Computed values

vacuum-separated HfO<sub>2</sub> (111) slab containing 6 cation layers and constructed from the monoclinic structure (space group P21/c), bare, doped with 2 Y for Hf and 1 O vacancy per 49 Å² cell, dopants in the middle layers by r2SCAN on r2SCAN+rVV10 geometries (remark: not checked against measurements) -> solution energy E<sub>sol</sub> with respect to C-type Y<sub>2</sub>O<sub>3</sub> and monoclinic HfO<sub>2</sub> 0.747 eV per Y, magnitude of the doping-induced change in the vacuum-level step 0.24 eV